Calculated properties

binary-encounter-Bethe (BEB) theory on Hartree-Fock orbitals with an ωB97M-V threshold run on gaseous HCO, name: formyl radical (remark: not checked against measurements) finished: electron energy E_max at peak ionization cross section = 91 eV
HSE06 (partly with r2SCAN force constants) + T-matrix and Boltzmann transport run on 4H-silicon carbide, Au on the Si site, 4H polytype, hexagonal (h) Si site, charge -1, 2 unpaired electrons, no free-carrier scattering, 1e20 defects/cm³, averaged over directions (remark: the same calculation in r2SCAN missed its lab check on dopants that give free carriers; the defect's scattering is probably a little low; leaves out scattering by the defect's spin or reorientation; from a small supercell, whose images affect the defect strongly; the force constants are rough) finished: κ_lat(200 K) = 127 W/(m K), κ_lat(400 K) = 87.7 W/(m K), κ_lat(600 K) = 69.0 W/(m K)
PW6B95-D3(BJ)//ωB97X-D3(BJ) run on the product complex of the gas-phase protolysis Cu(Me-amd) + HCl → CuCl + HMe-amd, singlet; HMe-amd: N,N'-dimethylacetamidine, Me-amd: N,N'-dimethylacetamidinate (remark: not checked against measurements) finished: relative enthalpy ΔH at 298 K (isolated reactants taken as zero) = -267.9 kJ/mol
ωB97M-V//r2SCAN+rVV10 with a CCSD(T) cluster correction run on a-SiO₂ with 4.1 OH/nm², etch step (*O)2SiF2 + HCl(g) → (*O)SiClF2 + *OH (HCl breaking the Si-O back bond; once the site has reacted with 1 HF), at a site where one Si atom starts bonded to F at 1.57, F at 1.58, O at 1.59, O at 1.61 Å, 1.45 nm² cell (remark: not checked against measurements; one patch of a glass that a learned potential made; one site of one small amorphous model; the surface is metastable, as it has a lower form) finished: E_ads of the reactant prior to reaction (more negative = stronger binding) = -0.38 eV, ΔE_rxn (separated reactants → product) = 0.09 eV
transition-state theory with Eckart tunneling on PW6B95-D3(BJ)//ωB97X-D3(BJ) run on gas-phase reaction Ru(EtCp)(dmpd) + Si(OH)4 → Ru(OSi(OH)3)(EtCp) + Hdmpd, second reactant: a molecular model of a silanol, in a model with no Si-H; surface modeled: silica; Hdmpd: 2,4-dimethyl-1,3-pentadiene, dmpd: 2,4-dimethylpentadienyl (remark: not checked against measurements; part of the path wasn't followed, so the barrier may be higher) finished: log10 of the high-pressure-limit rate constant (cm³ molecule⁻¹ s⁻¹) at 100 °C = -26.9, log10 of the high-pressure-limit rate constant (cm³ molecule⁻¹ s⁻¹) at 200 °C = -23.8, log10 of the high-pressure-limit rate constant (cm³ molecule⁻¹ s⁻¹) at 300 °C = -22.5, log10 of the high-pressure-limit rate constant (cm³ molecule⁻¹ s⁻¹) at 400 °C = -21.5
r2SCAN run on •Si≡Si_3 centre near the interface of Si(001)/SiO₂/HfO₂, 0.6 Å into the Si from interface 4, the lower (001) face of Si against SiO2, total charge 0, reaction: Si-H + H2O → Si-OH + H2 (remark: one path at one site in one model; an end point may not be fully relaxed; the products have a lower arrangement; not checked against measurements) finished: ΔE of the final state (reference: passivated site alone at q = 0 and free H₂O) = 0.07 eV
r2SCAN run on amorphous InGaZnO4, Zn atom (bonded to 4 O; 3.84 Å from the defect) at interstitial H (charge -1; as a hydroxyl; nearest metals Zn at 2.3 Å, Ga at 2.5 Å, Zn at 2.8 Å, Ga at 2.9 Å and Ga at 3.2 Å) (remark: not checked against measurements; a learned potential made the glass; it may ionize in a larger cell; metals trap two of the electrons, and in HSE06 such forms are almost never as stable as charge +1; includes a lasting rearrangement of the glass; without the cell's charged background, about 0.2 eV higher per unit of positive charge; with the core hole its sign may differ) finished: initial-state Zn 1s core-level binding energy shift relative to the Zn average in the defect-free film = 0.42 eV, Zn 1s BE shift (initial state only, same atom, defective minus pristine) = 0.30 eV
LDA run on van der Waals stack of two identically oriented BN monolayers in the Ab Bc arrangement, sites lettered from the bottom, anions in capitals, in an applied vertical field D/ε0, positive upward, atoms held fixed (remark: not checked against measurements) finished: perpendicular electronic 2D polarizability α_2D/ε_0 (slope of potential step vs. external field) = 4.16 Å
r2SCAN on r2SCAN+rVV10 geometries run on β-Si₃N₄(0001) slab terminated by 6.0 NH₂ and 6.0 NH per square nanometer of surface, C atom (in C2H4O; bonded to H, O and C, and to N of the surface) of reacted MeCHO (turned into C2H6NO (with NH2 from the slab, on Si)), coverage 0.67 per nm² (remark: other products may be lower) finished: ground-state QTAIM charge of C = 0.94 e, QTAIM charge of C in the presence of the core hole, including the hole's charge = -0.24 e, extra electrons in the adsorbate's Bader volumes with the core hole relative to the ground state (overestimate of charge transfer) = 0.74
r2SCAN+rVV10 run on Lu+Nb co-substituted HfO₂ with the tetragonal P42/nmc structure (cation-site fractions: 12.5% Lu, 12.5% Nb), stress-free, one quasi-random Hf24Lu4Nb4O64 cell finished: effective number of nearest neighbors of O = 3.1, average bond distance of O to its bonded neighbors = 2.120 Å
ωB97M-V//ωB97X-D3(BJ) run on gaseous ZnH(tBu), name: (tert-butyl)hydridozinc (remark: not checked against measurements) finished: vertical IE = 8.66 eV, IP_ad = 7.98 eV
LDA run on wurtzite AlN with Zn on 16.7% of the cation sites and Si on 16.7% of the cation sites, stress-free, one quasi-random Al32Zn8Si8N48 cell finished: static dielectric constant in the c-plane, strain-clamped = 8.83, low-frequency dielectric constant for E ∥ c, clamped cell = 10.05